formula & space group & case & functional & work function [eV] \\
\hline
WNi6Zn (112) & P4/mmm & NM calculation & DFT-r2SCAN & 5.11 \\